DFT results

Q: What does r2SCAN give for Rb2Pt2CuAg [Pmmn]?
A: The modulus of rigidity is 16 GPa and the modulus of elasticity is 42 GPa.

Q: What does r²SCAN+rVV10 give for TlBi4V5W4O32 [No. 1]?
A: The net spin moment is 0.00 μ_B/atom.

Q: What does r2SCAN give for NaCu3O4 [No. 223]?
A: The modulus of rigidity is 55 GPa and the modulus of elasticity is 150 GPa.

Task: estimate the HSE06 result for LiCa3Cu12O16 [No. 202].
Answer: volume 10.5 Å3/atom